DFT results

crystal	functional	remark	result
P42/nmc HfO2(001) on Pm-3m SrTiO3(100)	r2SCAN+rVV10 with HSE06 band edges	-	hole barrier from HfO₂ into SrTiO₃ -1.01 eV; electron barrier from SrTiO₃ into HfO₂ 1.96 eV
film of Ge₃N₄(101̄0) (P31c) on CuInSe₂(110) (I4̄2d)	r2SCAN+rVV10 with HSE06 band edges	-	hole barrier from Ge₃N₄ into CuInSe₂ -0.644 eV; electron barrier from CuInSe₂ into Ge₃N₄ 2.44 eV
film of LaSF(001) (P4/nmm) on MoS₂(0001) (P6₃/mmc)	r2SCAN+rVV10 with HSE06 band edges	-	hole barrier from LaSF into MoS₂ -1.42 eV; electron barrier from MoS₂ into LaSF -0.515 eV
P-4m2 AlInP2(112) [zincblende (110)] on P42/mnm SnO2(100)	r2SCAN+rVV10 with HSE06 band edges	-	hole barrier from AlInP₂ into SnO₂ 2.88 eV; electron barrier from SnO₂ into AlInP₂ 2.21 eV
film of TiS₂(0001) (P3̄m1) on TiO₂(110) (P4₂/mnm)	r2SCAN+rVV10 with HSE06 band edges	-	hole barrier from TiS₂ into TiO₂ 2.11 eV; electron barrier from TiO₂ into TiS₂ -0.648 eV
film of Zn₂SnO₄(001) (Imma) [spinel (100)] on CuInSe₂(101) (I4̄2d)	r2SCAN+rVV10 with HSE06 band edges	-	hole barrier from Zn₂SnO₄ into CuInSe₂ -1.76 eV; electron barrier from CuInSe₂ into Zn₂SnO₄ 0.317 eV
film of KNdTe₂(0001) (R3̄m) on SrWO₄(112) (I4₁/a)	r2SCAN+rVV10 with HSE06 band edges	4f levels left out	hole barrier from KNdTe₂ into SrWO₄ 5.60 eV; electron barrier from SrWO₄ into KNdTe₂ 1.24 eV
film of BaI₂(001) (Pnma) on Bi₂TeO₆(110) (Cmce)	r2SCAN+rVV10 with HSE06 band edges	-	hole barrier from BaI₂ into Bi₂TeO₆ 1.20 eV; electron barrier from Bi₂TeO₆ into BaI₂ 2.13 eV